| Crystal | System | Method | Remark | Result |
|---|---|---|---|---|
| amorphous SiO2 with an OH coverage of 4.1 nm⁻² | etch step (*O)2SiF2 + HF(g) → (*O)SiF3 + *OH (HF breaking the Si-O back bond; once the site has reacted with 1 HF), initial bond lengths at one Si site: Si–F 1.57 and 1.58 Å, Si–O 1.59 and 1.61 Å, cell area 1.45 nm² | transition-state theory on rev-vdW-DF2//r2SCAN+rVV10 | r2SCAN+rVV10 missed its lab check on barriers; one patch of a glass that a learned potential made; one site of one small amorphous model; the surface is metastable, as it has a lower form | log10(rate/s⁻¹) per free site, from the gas at 1 Torr and 25 °C -9.1; log10(rate/s⁻¹) per free site, from the gas at 1 Torr and 250 °C -4.1; log10(rate/s⁻¹) per free site, from the gas at 1 Torr and 600 °C -1.4; lg(k/s⁻¹) at 25 °C, reactant already adsorbed -8.6; lg(k/s⁻¹) at 250 °C, reactant already adsorbed 0.4; lg(k/s⁻¹) at 600 °C, reactant already adsorbed 5.2 |
| Cl at the asymmetric 104° grain boundary (2 -3 5)/(-1 0 -1) in MnP-type NiSi | lowest-energy configuration found, 3.16 solute atoms/nm² | LAK + Landauer transport | the same calculation in r2SCAN missed its lab check on pure metals' clean boundaries; the solute changed the boundary's structure; a lower structure may exist; may not be converged | increase in resistance-area product over the clean boundary 0.42 fΩ m²; resistance–area product (RA) 2.43 fΩ m²; 1 − T̄ for electrons incident from the (2 -3 5) grain (T̄ = mean transmission probability) 57.7 %; 1 − T̄ for electrons incident from the (-1 0 -1) grain (T̄ = mean transmission probability) 60.6 %; Landauer conductance divided by cross-sectional area 0.2432 ×10¹⁵ S/m² |
| amorphous mixed oxide of indium, gallium and zinc in the atomic proportions 1:1:2 | O atom (bonded to 1 In and 3 Zn; 2.91 Å from the defect) at an O vacancy holding one H (charge +1; as H on metal; the missing O was bonded to 2 In and 2 Zn; nearest metals In at 1.9 Å, Zn at 2.5 Å, In at 2.6 Å, Zn at 3.0 Å and Zn at 3.4 Å) | HSE06 on r2SCAN geometries | such values missed their lab check; a learned potential made the glass | ¹⁷O quadrupolar coupling constant C_Q -4.25 MHz |
| amorphous gallium zinc oxide with an atomic Ga:Zn ratio of 1:1 | O atom (bonded to 3 Zn; 3.37 Å from the defect) at an O vacancy (charge +2; the missing O was bonded to 1 Ga and 3 Zn; nearest metals Zn at 2.0 Å, Zn at 2.3 Å, Zn at 2.5 Å, Ga at 3.2 Å and Ga at 3.2 Å) | HSE06 on r2SCAN geometries | such values missed their lab check; a learned potential made the glass; includes a lasting rearrangement of the glass | ¹⁷O quadrupolar coupling constant C_Q 4.18 MHz |